Calculated properties

tetragonal Li2Mn4Se5 (No. 82)
functional: r²SCAN+rVV10
crystallographic density D_x: 4.16 g/cc
decomposition energy ΔE_d (compound minus competing phases): 47 meV/atom
cohesive energy per atom: 3.80 eV/atom

trigonal AsCs2H6Rh (No. 164)
functional: r2SCAN meta-GGA
crystallographic density D_x: 3.91 g/cc
cohesive energy per atom: 2.45 eV/atom

B2 EuSe
functional: r²SCAN+rVV10
crystallographic density D_x: 7.53 g/cc
decomposition energy ΔE_d (compound minus competing phases): 287 meV/atom
cohesive energy per atom: 4.62 eV/atom
density of states at the Fermi energy: 0.24 per eV per atom
expt.: EuSe (Fm-3m): cohesive energy 861.8 kJ/mol (atomisation enthalpy at 298.15 K, weighted average of three measurements, Knudsen effusion mass spectrometry); EuSe (phase not stated): density 6.45 g/cm³ (298 K, cubic crystals)

monoclinic Cl2Fe (No. 12)
functional: r²SCAN+U+rVV10
crystallographic density D_x: 3.26 g/cc
decomposition energy ΔE_d (compound minus competing phases): -265 meV/atom
expt.: Cl2Fe (R-3m): density 3.2 g/cm³

tetragonal O6V2Zn (No. 139)
functional: r²SCAN+U
crystallographic density D_x: 1.79 g/cc
decomposition energy ΔE_d (compound minus competing phases): 29 meV/atom
expt.: O6V2Zn (C2): density 4.38 g/cm³ (single crystal, X-ray density)

cubic Cs2ILaO6 (No. 225)
functional: r²SCAN+rVV10
crystallographic density D_x: 6.37 g/cc
decomposition energy ΔE_d (compound minus competing phases): 7 meV/atom
cohesive energy per atom: 4.30 eV/atom

KLaS2 (R-3m)
functional: r2SCAN meta-GGA
crystallographic density D_x: 3.45 g/cc
cohesive energy per atom: 4.87 eV/atom

trigonal BBeC (No. 164)
functional: r2SCAN meta-GGA
crystallographic density D_x: 2.69 g/cc
cohesive energy per atom: 5.75 eV/atom
density of states at the Fermi energy: 0.011 per eV per atom

monoclinic HNiRbSe2 (No. 11)
functional: r²SCAN+rVV10
crystallographic density D_x: 4.19 g/cc
decomposition energy ΔE_d (compound minus competing phases): 88 meV/atom
cohesive energy per atom: 3.25 eV/atom

monoclinic Bi2O2Sr2Te3 (No. 12)
functional: DFT (PBE)
crystallographic density D_x: 6.37 g/cc
decomposition energy ΔE_d (compound minus competing phases): -29 meV/atom
cohesive energy per atom: 3.79 eV/atom

orthorhombic Cl4HgLiRb (No. 40)
functional: r²SCAN+rVV10
crystallographic density D_x: 3.64 g/cc
decomposition energy ΔE_d (compound minus competing phases): 42 meV/atom
cohesive energy per atom: 2.82 eV/atom

monoclinic B3O6Sb (No. 5)
functional: DFT (PBE)
crystallographic density D_x: 1.01 g/cc
decomposition energy ΔE_d (compound minus competing phases): 24 meV/atom
cohesive energy per atom: 6.13 eV/atom

tetragonal Co2SnU2 (No. 127)
functional: r2SCAN meta-GGA
crystallographic density D_x: 12.66 g/cc
decomposition energy ΔE_d (compound minus competing phases): 32 meV/atom
cohesive energy per atom: 4.87 eV/atom
density of states at the Fermi energy: 1.01 per eV per atom

orthorhombic O3Sb2 (No. 56)
functional: DFT (PBE)
crystallographic density D_x: 5.22 g/cc
decomposition energy ΔE_d (compound minus competing phases): -87 meV/atom
cohesive energy per atom: 4.23 eV/atom
expt.: density 5.79 g/cm³ (valentinite); O3Sb2 (phase not stated): cohesive energy 4.14 eV per atom (heats of formation)

tetragonal Ge3PtSr (No. 107)
functional: r2SCAN meta-GGA
crystallographic density D_x: 8.07 g/cc
decomposition energy ΔE_d (compound minus competing phases): -25 meV/atom
cohesive energy per atom: 4.48 eV/atom
density of states at the Fermi energy: 0.30 per eV per atom

orthorhombic LuO4ScSr (No. 63)
functional: r2SCAN meta-GGA
crystallographic density D_x: 6.41 g/cc
cohesive energy per atom: 6.64 eV/atom

rhombohedral CaMg2O6Te (No. 146)
functional: r²SCAN+rVV10
crystallographic density D_x: 4.59 g/cc
decomposition energy ΔE_d (compound minus competing phases): 41 meV/atom
cohesive energy per atom: 5.01 eV/atom

rhombohedral Li6NP (No. 166)
functional: r²SCAN+rVV10
crystallographic density D_x: 1.53 g/cc
decomposition energy ΔE_d (compound minus competing phases): 112 meV/atom
cohesive energy per atom: 2.77 eV/atom

Sc4Co2Cd2In3 (P2/m)
functional: r2SCAN meta-GGA
crystallographic density D_x: 6.44 g/cc
decomposition energy ΔE_d (compound minus competing phases): 34 meV/atom
cohesive energy per atom: 3.54 eV/atom
density of states at the Fermi energy: 0.57 per eV per atom

tetragonal CsCuHg2S3 (No. 131)
functional: r2SCAN meta-GGA
crystallographic density D_x: 6.41 g/cc
decomposition energy ΔE_d (compound minus competing phases): 54 meV/atom
cohesive energy per atom: 2.56 eV/atom
density of states at the Fermi energy: 0.01 per eV per atom

CsTl4F5 (P-1)
functional: r2SCAN meta-GGA
crystallographic density D_x: 6.96 g/cc
decomposition energy ΔE_d (compound minus competing phases): 49 meV/atom
cohesive energy per atom: 3.37 eV/atom

KCuAlF6 (P-421m)
functional: r2SCAN meta-GGA
crystallographic density D_x: 3.45 g/cc
decomposition energy ΔE_d (compound minus competing phases): 46 meV/atom
cohesive energy per atom: 4.52 eV/atom

As2O3 (P1)
functional: r²SCAN+D4
crystallographic density D_x: 3.94 g/cc
expt.: As2O3 (arsenolite, Fd-3m): density 3.869 g/cm³ (298 K, X-ray cell volume)

triclinic SbCl5·H2O (No. 1)
functional: r²SCAN+D4
crystallographic density D_x: 2.58 g/cc
decomposition energy ΔE_d (compound minus competing phases): 118 meV/atom